## V_Mo on the Si-terminated C11b MoSi2(112) surface, top atoms shifted to the lowest form found in the cut's own cell
r2SCAN + transition-state theory with r2SCAN vibrations results
remark: this method missed its lab check on pure metals' adatoms; its lowest form is Si vacancy plus Mo vacancy plus Si adatom; a lower path may exist; a lower form of the defect may exist; may depend on the cell's size; uses lower magnetic states in which it wasn't relaxed; this form of the face wouldn't be stable in equilibrium; may not be converged with the cell's size
common logarithm of the surface mass-transport product δD (cm³/s) across [11-1] in stoichiometric material at 100 °C: -83.7
common logarithm of the surface mass-transport product δD (cm³/s) across [11-1] in stoichiometric material at 300 °C: -57.0
common logarithm of the surface mass-transport product δD (cm³/s) across [11-1] in stoichiometric material at 400 °C: -49.6